Compound & System & Theory & Remark & Result \\
\hline
clean ($\bar{1}$11)-oriented monoclinic HfO$_{2}$ surface & S atom (in ClOS; bonded to O and Cl, and to O of the surface) of reacted SOCl2 (split into ClOS (on Hf and O) and Cl (on Hf)), adsorbed at a surface density of 0.76 × 10¹⁴ per cm² & r2SCAN ΔSCF on r2SCAN+rVV10 geometries & not checked against measurements; other products may be lower & initial-state S 2p3/2 core-level shift vs. S bonded to O and 2 Cl in gas-phase SOCl$_{2}$ 0.24 eV \\
BF$_{3}$ adsorbed on Si(111)-(1×1)-Cl with monolayer Cl termination of the top Si atoms & non-dissociative adsorption, θ = 0.87 nm⁻² & r2SCAN+rVV10 & - & total Bader charge summed over the adsorbate atoms, net of nuclear charge -0.01 e; adsorbate-induced shift of the vacuum level 0.01 eV \\